{"compound": "MgO (100)/ZnAl2O4 (100) stack", "method": "r²SCAN+rVV10", "shortest distance across [Å]": 1.80, "interface dipole [eV]": -0.712}
{"compound": "Pt (111)/RbYS2 (10-14) stack", "method": "r²SCAN+rVV10", "shortest distance across [Å]": 2.35, "interface dipole [eV]": 2.57}
{"compound": "Ti (0001)/Ca2Sn (100) stack", "method": "r²SCAN+rVV10", "shortest distance across [Å]": 2.67, "interface dipole [eV]": 2.53}
{"compound": "Cu2CdSiTe4 (001)/Ba2In2O5 (100) stack", "method": "r²SCAN+rVV10", "shortest distance across [Å]": 1.80}
{"compound": "P4/mbm YB4(001) on I4/mmm Sr4As2O(001)", "method": "r²SCAN+rVV10", "shortest distance across [Å]": 2.04, "interface dipole [eV]": 1.10}
{"compound": "Bi2Ir2O7 (100)/GeAsSe (001) stack", "method": "r²SCAN+rVV10", "shortest distance across [Å]": 2.45, "interface dipole [eV]": -0.422}
{"compound": "Ru (10-10)/MgSiAs2 (110) stack", "method": "r²SCAN+rVV10", "shortest distance across [Å]": 2.36, "interface dipole [eV]": 0.339}
{"compound": "Pd (111)/MgB7 (011) stack", "method": "r²SCAN+rVV10", "shortest distance across [Å]": 2.03, "interface dipole [eV]": 0.414}
{"compound": "Bi2Ir2O7 (110)/cubic CdSe (110) stack", "method": "r²SCAN+rVV10", "shortest distance across [Å]": 2.21, "interface dipole [eV]": -0.518}
{"compound": "YB6 (110)/InGaAs2 (001) [zincblende (100)] stack, fit 4", "method": "r²SCAN+rVV10", "shortest distance across [Å]": 2.06, "interface dipole [eV]": 1.21}
{"compound": "Pm-3m TiRu(111) on P4/nmm WO3(001)", "method": "r²SCAN+rVV10", "shortest distance across [Å]": 1.99, "interface dipole [eV]": -2.62}
{"compound": "NbIr3 (100)/MgTe (11-20) stack", "method": "r²SCAN+rVV10", "shortest distance across [Å]": 2.63, "interface dipole [eV]": 1.04}